Simulation summary

| Crystal | Symmetry | Case | expt. | Method | Remark | Result |
|---|---|---|---|---|---|---|
| NbVC$_{2}$ | P6$_{3}$/mmc | - | - | r2SCAN meta-GGA | - | incompressibility 307 GPa |
| SrTeO$_{3}$ | P2$_{1}$/c | - | SrTeO3 (phase not stated): density 4.82 g/cm³ | r²SCAN+rVV10 | - | calculated density 5.22 g cm⁻³; signed distance to the hull of all other phases (positive above) -4 meV atom⁻¹; E$_{coh}$ per atom 4.75 eV/atom |
| TiAu$_{2}$Al$_{5}$ | Pmma | (001)-oriented surface, slab: large | - | r2SCAN meta-GGA | - | meta-GGA (r2SCAN) adsorption energy for *F 0.70 eV |
| MnPd15PS15 | P1 | - | - | r2SCAN meta-GGA | the magnetic order is undecided | net spin moment 0.00 μB/atom |
| LiCa$_{2}$I$_{2}$Cl$_{2}$F | P$\bar{1}$ | - | - | r²SCAN+rVV10 | - | formation energy -2.46 eV/atom |
| Mg$_{7}$Cd$_{8}$SnSi$_{16}$P$_{32}$ | P2 | spin-restricted | - | r²SCANh | - | theoretical energy gap 0.75 eV |
| Ba$_{2}$FeTaO$_{6}$ | Fm$\bar{3}$m | - | - | r²SCAN+U | - | largest atomic magnetic moment 4.05 μB; μ$_{0M}$ 0.00 T; E(lowest non-FM order) − E(FM) -22 meV per magnetic atom |
| VRe$_{4}$B$_{3}$ | I4/mcm | (114)-oriented surface | - | r2SCAN meta-GGA | - | surface energy σ 3.00 J m-2 |